Simulation summary

[rev-vdW-DF2//r²SCAN+rVV10] SiH2Cl2/AlN(10-10), clean surface, adsorbed as the whole molecule, 1.08 per square nanometre (remark: not checked against measurements; at best metastable, as a reacted form is lower in r2SCAN+rVV10): adsorption energy, negative when adsorption is favourable = -0.79 eV
[TASK on r²SCAN geometries] Si:Bi (Fd-3m, [Bi] = 7.7×10²⁰ cm⁻³, 1.56% of Si sites), neutral dopants arranged periodically, fixed undoped r2SCAN cell, without spin-orbit interaction (remark: not checked against measurements): spectral weight of the unfolded band at the Fermi surface = 65 %, Bi band character at EF = 8.4 %, projected weight of the undoped band on the atom to be replaced, at the Fermi surface = 1.6 %
[GGA-PBEsol] Sc/Ta co-substituted Pca2₁ HfO2 (Sc on 3.12% of cation sites, Ta on 3.12% of cation sites), 0 GPa, Hf30ScTaO64 quasirandom supercell, single configuration (remark: not checked against measurements): bulk modulus (Voigt–Reuss–Hill average) = 219 GPa, Hill-averaged shear modulus = 113 GPa
[HSE06 on r²SCAN geometries] amorphous In-Ga oxide (In:Ga = 2:1), Ga atom (neighbours O at 1.83, 1.93, 2.03 and 2.11 Å; H at 1.62 Å; nearest metal In at 3.10 Å; 1.62 Å from the defect) at an O vacancy holding two H (charge 0; as two H on metals; the missing O was bonded to 3 In and 1 Ga; nearest metals Ga at 1.9 Å, In at 2.2 Å, In at 2.3 Å, In at 2.5 Å and In at 3.4 Å) (remark: such values missed their lab check; a learned potential made the glass): C_Q (e²qQ/h) of ⁷¹Ga = -20.0 MHz, EFG tensor asymmetry = 0.78
[rev-vdW-DF2] elementary step *CoO(Me-amd) → *Co(Me-amd) + *O over Co(0001), Me-amd: N,N'-dimethylacetamidinate (remark: this method puts whole depositions too far uphill): ΔE_rxn (species adsorbed separately) = 0.17 eV
[CCSD(T)//PBE0-D3(BJ)] gas-phase reaction SnCl2(NMe3) → SnCl2 + NMe3 (remark: not checked against measurements): bond dissociation energy at 298 K (as an enthalpy) = 114.8 kJ/mol
[GGA-PBEsol] monoclinic hafnium oxide, Y_Hf, defect charge of -1: Y–O distance (7th nearest O atom) = 2.32 Å, spring constant along the line from yttrium to the 7th closest oxygen atom = 2.4 eV/Å²
[r²SCAN+rVV10] OH-terminated amorphous TiO2 (4.1 OH nm⁻²), H2O adsorbed on a full inhibitor layer of acetic acid (bound by AcOH + OH* → C2H3O2* + H2O; 4.1 per nm²), 1.46 nm² of surface per supercell (remark: includes a rearrangement of the surface; one patch of a glass that a learned potential made): dipole moment change per cell upon adsorption (positive end outward = positive) = 0.01 e Å, ΔZPE for adsorption = 0.10 eV, molar entropy of adsorption (harmonic) at 250 °C and 1 bar = -169 J/(mol K)
[r²SCAN] alpha-alumina, C_Al-H_i associate, charge 0, C3 symmetry, local vibrational mode: the 2nd highest of 4, a bend or wag of H across its bond to C, 2-fold degenerate: KE(defect H)/KE(mode) = 0.92, mode kinetic energy fraction on O at 1.44 Å from the defect's C = 0.02, mode kinetic energy fraction on O at 1.45 Å from the defect C atom (higher value of 2 such neighbors) = 0.02, fractional contribution to the mode's kinetic energy from the smaller contributor of 2 oxygen atoms 1.45 Å from the defect's carbon = 0.02
[r²SCAN+rVV10] amorphous SiO2 with 4.1 OH per nm², etch step (*O)3Si(OH) + H2O(g) + H2O(g) → (*O)2Si(OH)2 + *OH + H2O(g) (H2O breaking the Si-O back bond, with a second H2O as the proton's relay), at the Si that starts bonded to O at 1.60, O at 1.63, O at 1.64 and O at 1.64 Å, whose 1.64 Å bond breaks, 1.45 nm² cell (remark: one patch of a glass that a learned potential made; one site of one small amorphous model; the surface is metastable, as it has a lower form): lower bound for the imaginary wavenumber at the transition state = 424 1/cm
[PBEsol ΔSCF on r²SCAN+rVV10 geometries] bare Rh(111), Co atom (in C2CoNO3; bonded to N and 2 C, and to 3 Rh of the surface) of reacted Co(CO)3(NO) (split into C2CoNO3 (on Rh) and CO (on Rh)), coverage 1.01 per nm² (remark: its lab check passed, but had no case like this; its calibration, in a metal, may not carry over; other products may be lower; less sure for a transition metal in a compound): Co 2p3/2 core-level binding energy relative to EF (calibrated against one experimental peak) = 779.09 eV
[rev-vdW-DF2] the reaction TaCp(CO)4* + H* → Ta(CO)4* + CpH* on Si-terminated TaSi2(10-12) (remark: a lower path, on which other bonds change too, may exist; DFT didn't follow the whole path): tantalum-carbon distance in the activated complex (bond being broken) = 2.39 Å, d(C–H) at the transition state for the incipient bond = 2.48 Å, absolute value of the transition-state imaginary frequency, frozen slab = 52 1/cm, q_ads(TS), net Bader charge = -2.58 e, ΔE_ZPE‡ for the forward reaction = -0.04 eV
[r²SCAN] zinc-blende AlAs (F-43m), Cr on Al's site: number of unpaired electrons in the +1 charge state = 2, number of unpaired electrons in the 0 charge state = 3, number of unpaired electrons in the -1 charge state = 4, local magnetic moment on the Cr atom in charge state +1, within its PAW sphere = 2.61 μ_B, local magnetic moment on the Cr atom in charge state 0, within its PAW sphere = 2.96 μ_B, local magnetic moment on the Cr atom in charge state -1, within its PAW sphere = 3.29 μ_B
[ωB97M-V//ωB97X-D3(BJ)] gas-phase unimolecular decomposition of the C2H5Br cation to CH2BrCH2 + H⁺, parent molecule: bromoethane (remark: not checked against measurements): energy change on dissociation at 0 K = 7.55 eV
[PBEsol + SOC + Boltzmann transport] P21/m AuAl(010) with a flat, clean surface, primitive surface cell, cell with β = 92° (remark: the same calculation in r2SCAN missed its lab check on pure metals): diffusivity of surface scattering, 1 - p (0 if perfectly specular) = 0.239, Δρ·d per surface, thick-film limit, averaged over current directions = 5.00 μΩ cm nm, thickness-normalized surface resistivity contribution, Δρ·t per surface, thick film, [100] current direction = 7.16 μΩ cm nm, added resistivity times thickness per surface of a thick film (current perpendicular to [100]) = 2.81 μΩ cm nm, diffuse scattering fraction 1 - p before relaxation (0 for specular scattering) = 0.239, Δρ·d per surface, thick-film limit, p = 0 = 20.95 μΩ cm nm
[RPBE ΔSCF on r²SCAN+rVV10 geometries] gaseous hexafluoroacetylacetone (enol) (Hhfac), C atom (bonded to 3 F and C; C-F 1.34 Å, C-C 1.52 Å), free molecule: C 1s ionization potential (IP, relative to vacuum, aligned to one experimental line) = 298.69 eV, C 1s chemical shift referenced to the carbon atom bonded to 4 H in the free CH4 molecule = 7.85 eV
[r²SCAN+rVV10] Sr-Ge co-doped wurtzite AlN with 8.33% Sr and 8.33% Ge on the cation sites, 0 GPa, Al40Sr4Ge4N48 quasirandom supercell, single configuration (remark: not checked against measurements): a = 3.171 Å, cell parameter c = 5.100 Å
[r²SCAN-D4//ωB97X-D3(BJ)] gas-phase DEA reaction SiF2BrI + e⁻ → SiF2Br⁻ + I (remark: not checked against measurements): Eth (thermochemical, 0 K) = 0.62 eV
[r²SCAN on HSE06 geometries] InGaZnO4 (IGZO) (#10), Al_Ga-N_O associate, Ga and Zn ordered in rows, charge +2, spin 1/2, on the O site with 2 Ga and 2 Zn at a mean 1.99 Å, about Cs symmetry, nucleus: In with 6 O at 2.13 to 2.23 Å, 3.02 Å from the atom with the most spin: ¹¹⁵In nuclear quadrupole coupling constant = 145 MHz, net spin within the atom's Voronoi cell = -0.001 electrons
[rev-vdW-DF2] vanadium on W's site beside O on Se's site in free-standing monolayer 2H-WSe2 (remark: not checked against measurements): formation energy when neutral (from bcc V, O2 gas, bcc W and solid Se) = -2.13 eV
[CCSD(T)//PBE0-D3(BJ)] gas-phase reaction AlBr3(OMe2) → AlBr3 + Me2O: bond dissociation energy at 298 K (as an enthalpy) = 134.5 kJ/mol
[scalar-relativistic LDA] isolated neutral He–S atom pair, collision treated classically, repulsive wall only, lowest state found, as a function of relative translational energy (remark: not checked against measurements): cross section for momentum transfer at an energy of 100 eV = 1.07 Å², cross section for momentum transfer at an energy of 300 eV = 0.516 Å², cross section for momentum transfer at an energy of 1000 eV = 0.165 Å², cross section for momentum transfer at an energy of 3000 eV = 0.0478 Å²
[RPBE//rev-vdW-DF2] an adlayer of atomic I on Ru(0001), 1.02 nm² cell: E_f per adsorbate at 1.0 nm⁻² (average, referenced to I2(g)) = -1.98 eV, E_f per adsorbate at 2.0 nm⁻² (average, referenced to I2(g)) = -1.97 eV, E_f per adsorbate at 2.9 nm⁻² (average, referenced to I2(g)) = -1.95 eV, E_f per adsorbate at 3.9 nm⁻² (average, referenced to I2(g)) = -1.92 eV, E_f per adsorbate at 4.9 nm⁻² (average, referenced to I2(g)) = -1.81 eV, E_f per adsorbate at 5.9 nm⁻² (average, referenced to I2(g)) = -1.64 eV
[harmonic transition-state theory on rev-vdW-DF2] reaction MoF* + H* → Mo* + HF* on Mo/Si-terminated tetragonal MoSi2(110) (remark: this method missed its lab check on barriers; the saddle is only one stage's, and another may be higher; DFT didn't follow the whole path): log10 of the forward rate constant in site⁻¹ s⁻¹ at 200 °C and unit coverages = -7.2, log10 of the forward rate constant in site⁻¹ s⁻¹ at 300 °C and unit coverages = -3.6, log10 of the forward rate constant in site⁻¹ s⁻¹ at 400 °C and unit coverages = -1.1, log10(k_rev/s⁻¹) at 300 °C, per site at unit coverages = 12.2